Computed values

At the hybrid DFT (HSE06) level, the Ca–F complex (Ca_Zr–F_O) in m-zirconia (charge 0, spin 1/2, on the O site with 3 Zr at a mean 2.09 Å, about C1 symmetry, nucleus: F with 2 Zr at 2.11 to 2.25 Å and 1 Ca at 2.23 Å, part of the defect, 2.95 Å from the atom with the most spin) (remark: this charge is never the stable one; in a test radical the isotropic part was over 25% off the all-electron value) shows a principal ¹⁹F hyperfine value (smallest in size) of -3.06 MHz, a principal ¹⁹F hyperfine value (middle in size) of -3.24 MHz, a principal ¹⁹F hyperfine value (largest in size) of 5.60 MHz and a core-polarization part of the isotropic ¹⁹F hyperfine coupling of -0.62 MHz.